At the r²SCAN-D4//ωB97X-D3(BJ) level, the gas-phase ligand exchange PtH2(MeCp)(CH3) + AlH3 → PtH3(MeCp) + AlH2(CH3) (remark: not checked against measurements; part of the path wasn't followed, so the barrier may be higher) shows a relative enthalpy ΔH of the singlet TS in step 1 of 2 at 298 K (separated reactants as zero) of 9.2 kJ/mol.